First-principles data

YAGG (Y₃Ga₃Al₂O₁₂) by r²SCAN → conduction-band density-of-states effective mass 0.40 m₀, NC (300 K) 6.4e+18 per cm³, energy separation between the two lowest conduction bands 0.58 eV, hole mass 4.1 m₀, valence-band density-of-states effective mass 6.5 m₀, NV (300 K) 4.2e+20 per cm³
Li₂ThSb₂ (No. 164) by r2SCAN+rVV10 → mean Bader basin volume V_Bader of Li 4.1 Å3, mean Bader basin volume V_Bader of Th 25.1 Å3, mean Bader basin volume V_Bader of Sb 50.3 Å3
TlU₃O₉ (No. 65) by r2SCAN+U → formation energy from the elements -3.0 eV/atom
LiBaCeBr₆ (No. 163) by r2SCAN+U → EFG Vzz (Li) -0.011 ×10²¹ V/m², EFG asymmetry (Li) 0.00, magnitude of e²qQ/h at the Li site 0.010 MHz, highest Li NQR frequency 0.005 MHz, EFG Vzz (Ba) -0.98 ×10²¹ V/m², EFG asymmetry (Ba) 0.00
C₄H₈Cl₄N₃O₂P₃ (No. 9) by r2SCAN+rVV10 → formation energy from the elements -0.6 eV/atom
RuIrCuSi (F-43m) by r²SCAN → density of states at the Fermi level 1.06 per eV per atom
PtAu₂ (No. 166) by r²SCAN → Re(ε) at 633 nm -11, imaginary part of the dielectric function at 633 nm 17
Hf2TiRh3 (Immm) by r²SCAN → imaginary dielectric function ε2 (interband only) at 3 eV 17, imaginary dielectric function ε2 (interband only) at 5 eV 12
BaCaGaGe (No. 38) by r²SCAN → Ge 4s PDOS per atom integrated over occupied states 1.5, occupied Ge 4s band centre relative to EF -7.87 eV, Ge 4p PDOS per atom integrated over occupied states 3.6, occupied Ge 4p band centre relative to EF -1.76 eV
RbAgPuCl₆ (No. 163) by HSE → calculated electronic band gap 1.8 eV
La3Zr7Ir4 (C2/m) by r²SCAN → closest Zr–Ir contact distance 2.69 angstrom, closest La–Ir contact distance 3.16 angstrom, closest La–Zr contact distance 3.23 angstrom
Na6IrO6(O2) (P-1) by HSE → calculated electronic band gap 1.3 eV